Computed values

PET-OMat-S (machine-learned potential) gives Ru2Ni2Cu [#139] an average volume per atom of 12.3 Å3/atom.